| Compound | Space group | Case | Method | Electron affinity (EA) [eV] |
|---|---|---|---|---|
| monoclinic ScCuSSe | C2/m, no. 12 | (100) facet, slab thickness = 12.4 Å | vdW-DF3-opt1 | 4.13 |
| hexagonal YTlSeTe | P-6m2, no. 187 | (11-20) facet, slab thickness = 8.4 Å | PBEsol | 3.14 |
| monoclinic RbTlCdSe2 | C2/m, no. 12 | (010) facet, slab thickness = 6.6 Å | r2SCAN | 2.28 |
| rhombohedral Sc2Te3 | R-3c, no. 167 | (0001) facet, slab thickness = 13.2 Å | LDA | 5.20 |